First-principles data

Q: What does r2SCAN+rVV10 give for C8H8Br2Pt (P2_1/c, No. 14)?
A: The avg. Bader vol. (Pt) is 19.3 Å^3, the avg. Bader vol. (C) is 10.2 Å^3, the avg. Bader vol. (H) is 6.1 Å^3 and the avg. Bader vol. (Br) is 36.3 Å^3.

Task: estimate the r2SCAN result for La2RhIrP2O2 (P-4m2, No. 115).
Answer: avg. Bader vol. (La) 19.2 Å^3, avg. Bader vol. (Rh) 16.8 Å^3, avg. Bader vol. (Ir) 19.6 Å^3, avg. Bader vol. (P) 19.1 Å^3 and avg. Bader vol. (O) 13.2 Å^3

Q: What does r2SCAN+U give for iron gallium fluoride (FeGa2F9) (P-3m1, No. 164)?
A: The effective mass of conduction electrons within the a–b plane is 46 m0.

Task: estimate the r2SCAN result for vanadium cobalt nitride (V3CoN) (Cmcm, No. 63).
Answer: product of resistivity and electron mean free path along the least favourable axis 45.3 ×10⁻¹⁶ Ω m²

Task: estimate the r2SCAN with spin–orbit coupling result for KMg4As3 (R-3m).
Answer: spin splitting ΔE_VB 0.00 meV, coefficient α of the SOC-induced valence-band spin splitting 0.00 eV Å, conduction-band spin splitting 0.00 meV and conduction band spin splitting parameter α_c 0.00 eV Å

Task: estimate the r2SCAN result for K4Rh3IrS8 (R-3m).
Answer: electron occupation of the 3p subshell per sulfur atom 4.7 and DOS-weighted average of E − E_VBM over occupied S 3p states -3.40 eV

Task: estimate the r2SCAN+rVV10 result for rubidium gold chloride (RbAuCl2) (R-3m, No. 166).
Answer: main component V_zz of the EFG tensor at Rb 3.44 ×10²¹ V/m², electric field gradient asymmetry η at the rubidium nucleus 0.00, Rb NQCC (absolute value) 11.1 MHz, highest ν_NQR(Rb) 5.56 MHz, main component V_zz of the EFG tensor at Cl 17.0 ×10²¹ V/m² and electric field gradient asymmetry η at the chlorine nucleus 0.00

Task: estimate the r2SCAN result for Cs2SrP2O6 (R-3m, No. 166).
Answer: electron effective mass m_n* (density of states) 0.57 m0, CB effective density of states at 300 K 1.1e+19 cm^-3, energy difference between the first and second conduction bands 0.38 eV, effective mass (holes) 1.8 m0, hole DOS mass m_dh 1.8 m0 and N_v at 300 K 6.2e+19 cm^-3

Task: estimate the r2SCAN result for LaPtGa2Al4 intermetallic (P4/mmm, No. 123).
Answer: shortest Ga–Ga distance 2.43 Å, nearest-neighbour Pt–Al distance 2.55 Å and nearest-neighbour La–Ga distance 3.27 Å

Q: What does r2SCAN give for barium copper arsenide (Ba2Cu3As4) (Ibam, No. 72)?
A: The intraband plasma frequency is 2.67 eV, the root-mean-square Fermi velocity is 4.57 ×10⁵ m/s, the λ × ρ_0 is 33.3 ×10⁻¹⁶ Ω m², the lowest plasma frequency ω_p is 2.22 eV, the ω_p,max is 3.00 eV and the ρ_0λ along the best axis is 28.4 ×10⁻¹⁶ Ω m².

Task: estimate the r2SCAN result for Au4GaSn5 (Immm).
Answer: imaginary dielectric function ε_2 (interband only) at 0.5 eV 99, imaginary dielectric function ε_2 (interband only) at 0.75 eV 73, imaginary dielectric function ε_2 (interband only) at 1 eV 68, imaginary dielectric function ε_2 (interband only) at 1.25 eV 48, imaginary dielectric function ε_2 (interband only) at 1.5 eV 34 and imaginary dielectric function ε_2 (interband only) at 2 eV 18

Q: What does r2SCAN+U give for rubidium gallium vanadium fluoride (Rb2GaVF6) (R-3m, No. 166)?
A: The hole effective mass m_h* in the (001) plane is 38 m0.

Task: estimate the r2SCAN+rVV10 result for BaIn3Bi intermetallic (I4mm, No. 107).
Answer: width of the energy range where the principal components of Re ε differ in sign 0.00 eV and ⟨ε_2^inter⟩ (800–2500 nm) 37

Task: estimate the r2SCAN result for vanadium nickel boride (V2Ni3B2) (Cmmm, No. 65).
Answer: main component V_zz of the EFG tensor at V 1.04 ×10²¹ V/m², electric field gradient asymmetry η at the vanadium nucleus 0.16, V NQCC (absolute value) 1.30 MHz, highest ν_NQR(V) 0.278 MHz, main component V_zz of the EFG tensor at B 0.07 ×10²¹ V/m² and electric field gradient asymmetry η at the boron nucleus 0.73

Task: estimate the r2SCAN result for strontium gold aluminum silicide (Sr2AuAl4Si3) (P-4m2, No. 115).
Answer: DOS at the Fermi level 0.26 per eV per atom

Task: estimate the r2SCAN result for Mg3Au5 intermetallic (P4/mmm, No. 123).
Answer: imaginary dielectric function ε_2 (interband only) at 3 eV 5.4 and imaginary dielectric function ε_2 (interband only) at 5 eV 4.2